Q: What does rev-vdW-DF2 give for I loss from SiCl2I2* to give SiCl2I* and I* on Si-terminated C49-TiSi2(021) (a axis shortest, b axis longest)?
A: The dTS(Si-I), breaking bond is 2.82 angstrom, the imaginary frequency of the transition state (magnitude, rigid slab) is 22 cm-1, the q_ads(TS), net Bader charge is -0.37 e and the ZPE correction to Ea,fwd is -0.01 eV.